When the (100) surface plane of ordered Zr<sub>0.5</sub>Ti<sub>0.5</sub>PtSi (Pmn2<sub>1</sub>) (slab thickness = 7.7 Å) is calculated with DFT-PBE, the average nearest-neighbor distance is 2.502 Å, the geometric slab thickness excluding atomic radii is 6.181 Å and the shortest interatomic distance is 2.366 Å.